Simulation summary

Within r²SCAN, α′-Ag3In (Pm-3m) is found to have a Fermi-surface average of v$_{F}$ of 12.67 10⁵ m/s.

CoPtAgAl (F-43m, No. 216) was studied in revPBE, where its Fermi-surface average of v$_{F}$ equals 3.438 10⁵ m/s and its spin polarisation in the vicinity of the Fermi level equals -59.83 %.

hcp zinc was studied in r²SCAN+SOC, where its Fermi-surface average of v$_{F}$ equals 15.09 10⁵ m/s.

LaBi3 (Pm-3m) was studied in WC (remark: doubtful), where its Fermi-surface average of v$_{F}$ equals 8.124 10⁵ m/s.

Within WC, bcc elemental silver is found to have a Fermi-surface average of v$_{F}$ of 13.62 10⁵ m/s.

Within DFT-LDA, Sn2CGe (P-6m2) (remark: doubtful) is found to have a Fermi-surface average of v$_{F}$ of 4.950 10⁵ m/s.

Within GGA-PBEsol, dhcp gold (remark: doubtful) is found to have a Fermi-surface average of v$_{F}$ of 12.92 10⁵ m/s.

TlPb$_{2}$ (P6/mmm, No. 191) was studied in vdW-DF-cx (remark: doubtful), where its Fermi-surface average of v$_{F}$ equals 10.06 10⁵ m/s.

NbRu (P4/mmm, No. 123) (under 20 GPa) was studied in vdW-DF-C09, where its Fermi-surface average of v$_{F}$ equals 5.033 10⁵ m/s.

Within GGA-PBE, Zn$_{2}$CdPb (F-43m, No. 216) is found to have a Fermi-surface average of v$_{F}$ of 9.990 10⁵ m/s.

Within r²SCAN, ZrN (P63/mmc) (remark: doubtful) is found to have a Fermi-surface average of v$_{F}$ of 4.653 10⁵ m/s.

L11 PtCu (R-3m) (-0.5% biaxial strain in the (0001) plane) was studied in GGA-PBE, where its Fermi-surface average of v$_{F}$ equals 7.454 10⁵ m/s, its elastic strain energy equals 0.923 meV per atom and its ⟨σ$_{∥}$⟩ (tension positive) equals -1.948 GPa.

Within r²SCAN, L12 CuNi$_{3}$ (under 8 GPa) is found to have a Fermi-surface average of v$_{F}$ of 3.610 10⁵ m/s and a maximum site-projected spin moment of 0.598 μ_B.

Within GGA-PBE, Heusler FeCo$_{2}$Ge (Fm-3m, No. 225) is found to have a Fermi-surface average of v$_{F}$ of 2.905 10⁵ m/s and a maximum site-projected spin moment of 2.818 μ_B.

NaSb (P4/mmm, No. 123) was studied in GGA-PBEsol, where its Fermi-surface average of v$_{F}$ equals 11.01 10⁵ m/s.

L11 NiCu (R-3m) (-2.4% uniaxial strain along [1-100]) was studied in TPSS, where its Fermi-surface average of v$_{F}$ equals 3.772 10⁵ m/s.

ordered Ta$_{0.5}$Nb$_{0.5}$P (Pmm2, No. 25) (applied [001]–[010] shear of +5.4%) was studied in GGA-PBE (remark: doubtful), where its Fermi-surface average of v$_{F}$ equals 3.230 10⁵ m/s.

RuSi (ruthenium monosilicide) (Fm-3m, No. 225) was studied in SCAN, where its Fermi-surface average of v$_{F}$ equals 3.778 10⁵ m/s and its energy difference ΔE with respect to the P213 phase equals 759.9 meV per atom.

ZrTiSi2 (Cmmm) was studied in GGA-PBE (remark: doubtful), where its Fermi-surface average of v$_{F}$ equals 3.601 10⁵ m/s.

PdAu (R-3m) (+2.4% uniaxial strain along [1-100], other dimensions held) was studied in GGA-PBEsol, where its Fermi-surface average of v$_{F}$ equals 4.895 10⁵ m/s, its elastic strain energy equals 6.610 meV per atom and its stress along the uniaxial loading direction (positive for tension) equals 5.465 GPa.

AgCuAl2 (P2/m) (+2.4% biaxial strain in the (001) plane) was studied in r²SCAN, where its Fermi-surface average of v$_{F}$ equals 9.628 10⁵ m/s, its elastic strain energy equals 7.393 meV per atom and its ⟨σ$_{∥}$⟩ (tension positive) equals 3.486 GPa.

BaGd (Pm-3m, No. 221) (-2% biaxial strain parallel to (001)) was studied in GGA-PBE, where its Fermi-surface average of v$_{F}$ equals 1.889 10⁵ m/s and its maximum site-projected spin moment equals 7.133 μ_B.

ordered Hf$_{0.5}$Zr$_{0.5}$N (P4/mmm, No. 123) was studied in GGA-PBEsol (remark: doubtful), where its Fermi-surface average of v$_{F}$ equals 10.53 10⁵ m/s.

Within GGA-PBE, EuCdSTe (R3m, No. 160) is found to have a Fermi-surface average of v$_{F}$ of 1.226 10⁵ m/s and a maximum site-projected spin moment of 6.733 μ_B.

Within GGA-PBE, WAl$_{2}$ (Fm-3m, No. 225) (at the lattice parameters of TaAl$_{2}$) is found to have a Fermi-surface average of v$_{F}$ of 3.378 10⁵ m/s.

Within AM05, rock-salt silver(I) fluoride (Fm-3m, No. 225) is found to have a Fermi-surface average of v$_{F}$ of 2.088 10⁵ m/s.

TlGaBi$_{2}$ (P-4m2, No. 115) was studied in TPSS, where its Fermi-surface average of v$_{F}$ equals 6.363 10⁵ m/s.

Cu$_{3}$Pb (P-6m2, No. 187) was studied in PBEsol+D3 (remark: doubtful), where its Fermi-surface average of v$_{F}$ equals 8.076 10⁵ m/s.

L12-ordered Cu$_{3}$Ag (+2% biaxial strain parallel to (001)) was studied in GGA-PBEsol, where its Fermi-surface average of v$_{F}$ equals 8.559 10⁵ m/s, its elastic strain energy equals 3.831 meV per atom and its ⟨σ$_{∥}$⟩ (tension positive) equals 2.377 GPa.

Cd$_{3}$Al (P4/mmm, No. 123) was studied in SCAN (remark: doubtful), where its Fermi-surface average of v$_{F}$ equals 13.08 10⁵ m/s.

HfMoN$_{2}$ (P-3m1, No. 164) was studied in DFT-LDA, where its Fermi-surface average of v$_{F}$ equals 3.887 10⁵ m/s.

RuRh (R-3m, No. 166) (-2.25% (11-20) biaxial strain, out-of-plane dimension fixed) was studied in r²SCAN, where its Fermi-surface average of v$_{F}$ equals 6.610 10⁵ m/s, its elastic strain energy equals 36.30 meV per atom and its ⟨σ$_{∥}$⟩ (tension positive) equals -19.56 GPa.